Relaxed structures from a DFT study of interstitial N at the perfect basal screw dislocation in GaN (P63mc)

They can include metastable forms and reference structures, such as a clean host or a free molecule. Learned potentials proposed many of the starting structures, and made any amorphous part.

The defect in the perfect supercell (Ga288N289, charge -3), relaxed in r2SCAN:
577
Lattice="16.5425 -15.5511 0 16.5425 15.5511 0 0 0 12.7345" pbc="T T T"
N 7.356 -3.23 0
Ga 3.653 -2.569 0.003
Ga 7.363 -0.004 0.002
Ga 14.706 12.954 0.003
N 1.735 -0.784 1.449
N 15.584 -13.57 1.573
Ga 17.458 -13.011 1.579
N 11.94 -11.003 1.585
N 17.459 -11.034 1.583
Ga 15.625 -10.384 1.585
Ga 21.141 -10.375 1.59
N 10.106 -8.414 1.588
N 15.624 -8.425 1.586
N 21.14 -8.42 1.588
Ga 11.944 -7.777 1.588
Ga 17.462 -7.787 1.587
Ga 22.977 -7.78 1.587
N 6.431 -5.821 1.59
N 11.947 -5.824 1.588
N 17.462 -5.832 1.587
N 22.976 -5.826 1.587
Ga 10.108 -5.185 1.589
Ga 15.624 -5.192 1.588
Ga 21.137 -5.191 1.587
Ga 26.654 -5.185 1.587
N 4.591 -3.224 1.59
N 10.113 -3.233 1.589
N 15.625 -3.238 1.588
N 21.135 -3.237 1.587
N 26.644 -3.233 1.587
Ga 6.427 -2.586 1.59
Ga 11.95 -2.596 1.589
Ga 17.462 -2.599 1.587
Ga 22.973 -2.597 1.587
Ga 28.487 -2.593 1.589
N 6.45 -0.636 1.593
N 11.956 -0.643 1.589
N 17.463 -0.646 1.588
N 22.968 -0.643 1.587
N 28.457 -0.637 1.585
Ga 4.58 -0.021 1.601
Ga 10.118 -0.004 1.59
Ga 15.627 -0.005 1.588
Ga 21.133 -0.005 1.587
Ga 26.628 -0.001 1.585
Ga 31.953 0.042 1.625
N 4.597 1.946 1.586
N 15.626 1.947 1.588
N 21.134 1.948 1.587
N 10.116 1.95 1.589
N 26.637 1.954 1.586
Ga 6.434 2.58 1.589
Ga 11.952 2.588 1.588
Ga 17.462 2.587 1.588
Ga 22.971 2.589 1.587
Ga 28.477 2.594 1.585
N 6.438 4.539 1.588
N 11.951 4.54 1.588
N 17.463 4.538 1.588
N 22.974 4.541 1.588
Ga 10.114 5.181 1.588
Ga 15.625 5.18 1.588
Ga 21.136 5.18 1.588
Ga 26.646 5.184 1.587
N 10.112 7.134 1.587
N 15.623 7.129 1.587
N 21.138 7.129 1.588
Ga 11.951 7.774 1.587
Ga 17.463 7.771 1.589
Ga 22.971 7.779 1.589
N 11.948 9.725 1.587
N 17.462 9.714 1.592
Ga 15.615 10.347 1.583
Ga 21.131 10.377 1.589
N 15.597 12.267 1.571
Ga 17.479 12.936 1.635
N 16.918 14.741 2.188
N 18.384 -13.613 3.18
Ga 14.688 -12.959 3.186
N 14.697 -11.004 3.181
N 20.222 -11.016 3.18
Ga 12.861 -10.37 3.179
Ga 18.379 -10.389 3.173
N 12.863 -8.416 3.179
N 18.381 -8.428 3.176
N 23.898 -8.417 3.178
Ga 9.186 -7.775 3.18
Ga 14.705 -7.785 3.177
Ga 20.218 -7.786 3.178
N 9.19 -5.823 3.18
N 14.705 -5.83 3.179
N 20.218 -5.83 3.179
N 25.733 -5.826 3.179
Ga 7.349 -5.181 3.181
Ga 12.867 -5.189 3.18
Ga 18.381 -5.192 3.178
Ga 23.895 -5.188 3.179
N 7.355 -3.23 3.182
N 12.87 -3.236 3.18
N 18.38 -3.238 3.179
N 23.89 -3.235 3.179
N 29.401 -3.235 3.179
Ga 3.679 -2.573 3.191
Ga 9.191 -2.593 3.181
Ga 14.707 -2.598 3.179
Ga 20.218 -2.598 3.179
Ga 25.729 -2.595 3.18
N 9.205 -0.64 3.182
N 14.71 -0.645 3.18
N 20.216 -0.645 3.179
N 25.716 -0.64 3.182
Ga 1.886 -0.019 3.237
Ga 7.361 -0.005 3.184
Ga 12.873 -0.004 3.18
Ga 18.38 -0.006 3.179
Ga 23.883 -0.003 3.18
Ga 29.319 0.008 3.214
N 12.871 1.949 3.18
N 18.38 1.947 3.179
N 7.36 1.952 3.182
N 23.886 1.95 3.18
N 29.381 1.964 3.182
Ga 3.68 2.572 3.182
Ga 9.195 2.588 3.18
Ga 14.708 2.588 3.179
Ga 20.217 2.588 3.18
Ga 25.724 2.592 3.18
N 9.196 4.543 3.18
N 14.707 4.539 3.18
N 20.218 4.539 3.18
N 25.728 4.545 3.18
Ga 7.357 5.179 3.178
Ga 12.87 5.181 3.179
Ga 18.381 5.18 3.18
Ga 23.89 5.184 3.18
N 12.866 7.131 3.179
N 18.382 7.129 3.182
N 23.892 7.136 3.179
Ga 9.193 7.773 3.179
Ga 14.706 7.77 3.181
Ga 20.221 7.772 3.181
N 14.701 9.714 3.184
N 20.228 9.716 3.183
Ga 12.87 10.37 3.178
Ga 18.387 10.356 3.19
N 18.408 12.283 3.221
Ga 14.714 12.978 3.157
N 3.781 -0.637 3.268
N 31.096 -0.633 3.251
Ga 32.188 -0.024 4.745
N 15.624 -13.607 4.762
Ga 17.464 -12.979 4.769
N 11.94 -11.003 4.773
N 17.462 -11.016 4.77
Ga 15.625 -10.377 4.77
Ga 21.141 -10.375 4.769
N 10.106 -8.415 4.771
N 15.624 -8.421 4.77
N 21.14 -8.419 4.77
Ga 11.946 -7.779 4.771
Ga 17.463 -7.786 4.767
Ga 22.977 -7.781 4.77
N 6.437 -5.826 4.775
N 11.948 -5.826 4.772
N 17.462 -5.831 4.77
N 22.976 -5.827 4.771
Ga 10.109 -5.186 4.772
Ga 15.625 -5.192 4.77
Ga 21.137 -5.191 4.77
Ga 26.653 -5.185 4.77
N 4.611 -3.238 4.785
N 10.114 -3.233 4.772
N 15.625 -3.238 4.77
N 21.135 -3.237 4.771
N 26.644 -3.234 4.772
Ga 6.44 -2.592 4.779
Ga 11.951 -2.596 4.771
Ga 17.462 -2.599 4.77
Ga 22.973 -2.597 4.771
Ga 28.486 -2.594 4.769
N 6.486 -0.64 4.797
N 11.959 -0.643 4.772
N 17.463 -0.646 4.771
N 22.967 -0.643 4.773
N 28.433 -0.643 4.804
Ga 4.651 0.003 4.819
Ga 10.121 -0.003 4.772
Ga 15.627 -0.005 4.771
Ga 21.132 -0.005 4.772
Ga 26.617 0 4.786
N 15.626 1.948 4.771
N 21.133 1.948 4.772
N 4.612 1.961 4.784
N 10.118 1.951 4.771
N 26.636 1.954 4.774
Ga 6.445 2.593 4.775
Ga 11.954 2.59 4.771
Ga 17.463 2.588 4.771
Ga 22.97 2.59 4.772
Ga 28.476 2.595 4.777
N 6.441 4.547 4.772
N 11.952 4.542 4.772
N 17.463 4.539 4.772
N 22.973 4.542 4.772
Ga 10.115 5.183 4.771
Ga 15.626 5.18 4.772
Ga 21.136 5.181 4.773
Ga 26.646 5.184 4.772
N 10.112 7.135 4.771
N 15.624 7.128 4.772
N 21.138 7.131 4.774
Ga 11.951 7.776 4.77
Ga 17.461 7.772 4.774
Ga 22.974 7.775 4.773
N 11.947 9.727 4.771
N 17.46 9.716 4.78
Ga 15.628 10.377 4.764
Ga 21.139 10.369 4.775
N 15.627 12.328 4.761
Ga 17.472 12.977 4.774
N 0.954 -0.636 4.877
N 18.393 -13.59 6.371
Ga 14.707 -12.973 6.354
N 14.702 -11.014 6.36
N 20.223 -11.002 6.365
Ga 12.866 -10.372 6.362
Ga 18.382 -10.375 6.359
N 12.866 -8.418 6.362
N 18.382 -8.419 6.361
N 23.899 -8.414 6.362
Ga 9.188 -7.777 6.364
Ga 14.705 -7.781 6.361
Ga 20.22 -7.782 6.361
N 9.193 -5.825 6.365
N 14.705 -5.828 6.362
N 20.219 -5.828 6.362
N 25.733 -5.824 6.363
Ga 7.354 -5.185 6.366
Ga 12.867 -5.189 6.363
Ga 18.381 -5.191 6.361
Ga 23.895 -5.187 6.362
N 7.365 -3.234 6.37
N 12.871 -3.236 6.362
N 18.38 -3.237 6.362
N 23.89 -3.235 6.363
N 29.409 -3.229 6.361
Ga 3.683 -2.592 6.37
Ga 9.199 -2.595 6.367
Ga 14.708 -2.598 6.362
Ga 20.217 -2.598 6.362
Ga 25.728 -2.595 6.364
N 3.706 -0.638 6.394
N 9.22 -0.641 6.371
N 14.712 -0.645 6.362
N 20.215 -0.645 6.363
N 25.709 -0.642 6.375
N 31.246 -0.635 6.365
Ga 1.864 0.002 6.412
Ga 7.386 0.001 6.376
Ga 12.877 -0.004 6.362
Ga 18.379 -0.005 6.363
Ga 23.879 -0.003 6.368
Ga 29.409 -0.005 6.362
N 12.873 1.95 6.362
N 18.379 1.947 6.363
N 7.369 1.956 6.367
N 23.885 1.951 6.365
N 29.404 1.952 6.36
Ga 3.686 2.594 6.367
Ga 9.203 2.593 6.364
Ga 14.709 2.589 6.363
Ga 20.216 2.588 6.364
Ga 25.723 2.592 6.366
N 9.198 4.546 6.364
N 14.708 4.54 6.364
N 20.218 4.54 6.364
N 25.727 4.545 6.364
Ga 7.359 5.184 6.363
Ga 12.872 5.184 6.362
Ga 18.381 5.181 6.364
Ga 23.89 5.183 6.364
N 12.87 7.136 6.362
N 18.381 7.131 6.365
N 23.893 7.135 6.364
Ga 9.194 7.775 6.362
Ga 14.709 7.779 6.361
Ga 20.218 7.775 6.364
N 14.707 9.731 6.36
N 20.221 9.723 6.367
Ga 12.871 10.37 6.36
Ga 18.383 10.37 6.365
N 18.39 12.315 6.376
Ga 14.71 12.966 6.353
N 15.626 -13.598 7.951
Ga 17.465 -12.958 7.952
N 11.943 -11.009 7.953
N 17.461 -11.003 7.953
Ga 15.622 -10.373 7.95
Ga 21.143 -10.367 7.954
N 10.108 -8.416 7.955
N 15.623 -8.418 7.953
N 21.141 -8.414 7.954
Ga 11.947 -7.779 7.954
Ga 17.462 -7.781 7.952
Ga 22.979 -7.777 7.954
N 6.435 -5.826 7.957
N 11.95 -5.826 7.955
N 17.462 -5.827 7.954
N 22.976 -5.824 7.955
Ga 10.111 -5.187 7.956
Ga 15.624 -5.189 7.954
Ga 21.137 -5.189 7.954
Ga 26.654 -5.184 7.954
N 4.606 -3.233 7.963
N 10.119 -3.235 7.957
N 15.625 -3.236 7.955
N 21.134 -3.236 7.954
N 26.65 -3.231 7.954
Ga 6.442 -2.593 7.96
Ga 11.955 -2.596 7.955
Ga 17.462 -2.598 7.954
Ga 22.972 -2.597 7.955
Ga 28.491 -2.591 7.952
N 0.922 -0.64 7.981
N 6.461 -0.638 7.961
N 11.968 -0.643 7.955
N 17.463 -0.645 7.955
N 22.963 -0.644 7.958
N 28.483 -0.638 7.957
Ga 4.621 0.001 7.965
Ga 10.136 -0.001 7.955
Ga 15.627 -0.005 7.955
Ga 21.13 -0.005 7.956
Ga 26.647 -0.003 7.955
Ga 32.17 -0.006 7.953
N 15.626 1.947 7.955
N 21.132 1.948 7.955
N 4.611 1.958 7.957
N 10.124 1.953 7.955
N 26.646 1.952 7.954
Ga 6.446 2.594 7.956
Ga 11.958 2.592 7.955
Ga 17.462 2.588 7.955
Ga 22.969 2.59 7.956
Ga 28.487 2.588 7.952
N 6.44 4.548 7.955
N 11.954 4.545 7.955
N 17.462 4.539 7.955
N 22.972 4.543 7.956
Ga 10.117 5.185 7.954
Ga 15.626 5.183 7.954
Ga 21.135 5.183 7.956
Ga 26.649 5.182 7.955
N 10.114 7.137 7.954
N 15.625 7.135 7.953
N 21.137 7.133 7.957
Ga 11.952 7.777 7.953
Ga 17.463 7.777 7.956
Ga 22.974 7.775 7.956
N 11.949 9.729 7.953
N 17.463 9.726 7.958
Ga 15.627 10.372 7.952
Ga 21.138 10.368 7.959
N 15.625 12.323 7.952
Ga 17.468 12.959 7.959
N 18.39 -13.592 9.541
Ga 14.702 -12.963 9.54
N 14.7 -11.007 9.542
N 20.222 -11 9.545
Ga 12.863 -10.37 9.544
Ga 18.383 -10.364 9.542
N 12.865 -8.416 9.546
N 18.383 -8.412 9.544
N 23.899 -8.413 9.545
Ga 9.188 -7.777 9.547
Ga 14.704 -7.779 9.544
Ga 20.221 -7.778 9.545
N 9.193 -5.825 9.548
N 14.705 -5.825 9.546
N 20.219 -5.825 9.546
N 25.734 -5.823 9.545
Ga 7.353 -5.185 9.549
Ga 12.867 -5.188 9.547
Ga 18.38 -5.191 9.546
Ga 23.895 -5.187 9.546
N 7.363 -3.235 9.549
N 12.871 -3.235 9.548
N 18.38 -3.237 9.546
N 23.891 -3.234 9.545
N 29.407 -3.229 9.544
Ga 9.199 -2.595 9.548
Ga 14.708 -2.598 9.547
Ga 20.217 -2.598 9.547
Ga 25.73 -2.594 9.544
N 3.696 -0.635 9.543
N 9.226 -0.642 9.542
N 14.712 -0.644 9.548
N 20.214 -0.645 9.548
N 25.72 -0.641 9.543
N 31.244 -0.634 9.549
Ga 1.85 0.002 9.54
Ga 7.396 0.002 9.537
Ga 12.876 -0.004 9.549
Ga 18.379 -0.006 9.547
Ga 23.886 -0.003 9.545
Ga 29.407 -0.003 9.546
N 12.873 1.95 9.547
N 18.379 1.947 9.547
N 7.372 1.957 9.544
N 23.888 1.951 9.546
N 29.404 1.953 9.545
Ga 3.685 2.596 9.544
Ga 9.205 2.594 9.546
Ga 14.709 2.588 9.547
Ga 20.216 2.588 9.547
Ga 25.726 2.591 9.544
N 9.199 4.547 9.546
N 14.707 4.54 9.545
N 20.218 4.54 9.547
N 25.728 4.544 9.546
Ga 7.361 5.186 9.546
Ga 12.871 5.184 9.547
Ga 18.38 5.18 9.546
Ga 23.891 5.183 9.547
N 12.869 7.136 9.546
N 18.381 7.13 9.545
N 23.893 7.135 9.548
Ga 9.195 7.776 9.546
Ga 14.707 7.777 9.546
Ga 20.218 7.776 9.549
N 14.705 9.728 9.543
Ga 12.869 10.369 9.545
Ga 14.707 12.963 9.546
Ga 3.683 -2.591 9.555
N 20.22 9.725 9.55
Ga 18.381 10.37 9.551
N 18.386 12.32 9.551
N 15.621 -13.591 11.133
Ga 17.458 -12.944 11.121
N 11.941 -11.005 11.135
N 17.457 -10.993 11.13
Ga 15.62 -10.364 11.132
Ga 21.144 -10.368 11.136
N 10.107 -8.415 11.139
N 15.622 -8.412 11.136
N 21.141 -8.414 11.137
Ga 11.945 -7.777 11.137
Ga 17.463 -7.783 11.139
Ga 22.979 -7.778 11.138
N 6.434 -5.824 11.14
N 11.948 -5.824 11.139
N 17.462 -5.828 11.139
N 22.977 -5.825 11.138
Ga 10.109 -5.185 11.14
Ga 15.624 -5.191 11.139
Ga 21.138 -5.19 11.139
Ga 26.653 -5.185 11.138
N 4.601 -3.234 11.143
N 10.115 -3.233 11.142
N 15.625 -3.237 11.139
N 21.136 -3.236 11.138
N 26.645 -3.233 11.136
Ga 6.436 -2.594 11.14
Ga 11.951 -2.596 11.14
Ga 17.462 -2.599 11.139
Ga 22.973 -2.596 11.138
Ga 28.486 -2.594 11.136
N 0.92 -0.636 11.116
N 6.5 -0.642 11.117
N 11.959 -0.643 11.14
N 17.463 -0.645 11.14
N 22.968 -0.643 11.137
N 28.464 -0.641 11.126
Ga 4.68 0.01 11.093
Ga 10.122 -0.003 11.142
Ga 15.627 -0.005 11.14
Ga 21.133 -0.005 11.138
Ga 26.635 -0.002 11.133
Ga 32.167 0.003 11.146
N 15.626 1.948 11.139
N 21.134 1.948 11.138
N 4.62 1.967 11.125
N 10.118 1.952 11.14
N 26.64 1.953 11.136
Ga 6.452 2.598 11.135
Ga 11.954 2.589 11.139
Ga 17.462 2.587 11.139
Ga 22.971 2.59 11.138
Ga 28.479 2.592 11.133
N 11.952 4.542 11.138
N 17.463 4.538 11.139
N 22.973 4.542 11.139
N 6.443 4.55 11.137
Ga 10.115 5.183 11.139
Ga 15.625 5.178 11.137
Ga 21.136 5.181 11.139
Ga 26.647 5.183 11.137
N 10.112 7.136 11.138
N 15.623 7.126 11.135
N 21.137 7.132 11.139
Ga 11.95 7.776 11.138
Ga 17.46 7.768 11.137
Ga 22.973 7.777 11.139
N 11.947 9.727 11.136
N 17.457 9.712 11.133
Ga 15.625 10.368 11.138
Ga 21.136 10.372 11.144
N 15.62 12.322 11.134
Ga 17.466 12.956 11.152
N 3.824 -0.63 12.649
Ga 1.988 0.047 12.583
N 18.394 -13.565 12.692
Ga 14.687 -12.946 12.714
N 14.696 -10.996 12.721
N 20.227 -11.002 12.728
Ga 12.859 -10.365 12.728
Ga 18.38 -10.384 12.731
N 12.863 -8.413 12.729
N 18.381 -8.424 12.73
N 23.898 -8.416 12.73
Ga 9.187 -7.775 12.731
Ga 14.704 -7.782 12.731
Ga 20.219 -7.785 12.73
N 9.19 -5.823 12.732
N 14.705 -5.828 12.731
N 20.219 -5.83 12.73
N 25.733 -5.825 12.73
Ga 7.349 -5.181 12.733
Ga 12.867 -5.188 12.731
Ga 18.381 -5.192 12.731
Ga 23.895 -5.187 12.73
N 12.87 -3.235 12.732
N 18.38 -3.238 12.73
N 23.89 -3.234 12.729
N 29.398 -3.232 12.726
Ga 9.192 -2.593 12.733
Ga 14.707 -2.598 12.731
Ga 20.218 -2.598 12.73
Ga 25.729 -2.595 12.729
N 9.206 -0.64 12.733
N 14.71 -0.645 12.731
N 20.216 -0.645 12.73
N 25.717 -0.641 12.726
N 31.195 -0.638 12.706
Ga 12.873 -0.004 12.732
Ga 18.38 -0.006 12.731
Ga 23.884 -0.003 12.729
Ga 29.369 -0.001 12.717
N 12.871 1.949 12.731
N 18.38 1.947 12.73
N 7.361 1.952 12.73
N 23.887 1.95 12.729
N 29.391 1.956 12.725
Ga 3.696 2.596 12.725
Ga 9.196 2.589 12.732
Ga 14.708 2.588 12.731
Ga 20.217 2.588 12.73
Ga 25.724 2.592 12.728
N 9.196 4.543 12.73
N 14.707 4.539 12.73
N 20.218 4.539 12.731
N 25.727 4.545 12.729
Ga 7.357 5.181 12.733
Ga 12.869 5.18 12.731
Ga 18.381 5.18 12.731
Ga 23.89 5.184 12.731
N 12.865 7.13 12.729
N 18.381 7.129 12.73
N 23.892 7.136 12.732
Ga 9.193 7.774 12.73
Ga 14.704 7.766 12.726
Ga 20.219 7.772 12.732
N 14.698 9.709 12.719
N 20.222 9.718 12.733
Ga 12.868 10.367 12.729
Ga 18.378 10.354 12.726
N 18.374 12.279 12.716
